Formula  Symmetry  Functional  Result
monoclinic Pt2Pd3Fe4  C2/m  r2SCAN  Pt magnetic moment 0.42 μ_B
SrCuRuO5  C2/c  r2SCAN  Cu magnetic moment -0.52 μ_B; Ru magnetic moment 1.01 μ_B
monoclinic ScNiSr3O6  C2/c  r2SCAN+U  Ni magnetic moment 0.97 μ_B
tetragonal Fr2NpAs2O8  I4_1/amd  r2SCAN+U  Np magnetic moment 2.70 μ_B
Sr3Ta2MoO9  P-3m1  r2SCAN+U  Ta magnetic moment -0.12 μ_B; Mo magnetic moment 1.50 μ_B
CrUSe3  Pnma  r2SCAN  Cr magnetic moment 3.26 μ_B; U magnetic moment 2.40 μ_B
trigonal MoPaSrO6  P-31c  r2SCAN  Pa magnetic moment 0.08 μ_B; Mo magnetic moment 0.50 μ_B
orthorhombic AlNiFe2  Immm  r2SCAN  Fe magnetic moment 2.74 μ_B; Ni magnetic moment 0.56 μ_B; Al magnetic moment -0.09 μ_B
monoclinic NiCe2Se4  P2_1/m  r2SCAN  Ni magnetic moment -0.58 μ_B
CuHgPuO5  C2/c  r2SCAN+U  Cu magnetic moment -0.68 μ_B; Pu magnetic moment 1.81 μ_B
orthorhombic Pa2CHTe2  Ibam  r2SCAN  Pa magnetic moment 0.36 μ_B; C magnetic moment -0.05 μ_B; Te magnetic moment -0.03 μ_B
Ba7CuFe6F34  C2/m  r2SCAN+U  Cu magnetic moment -0.74 μ_B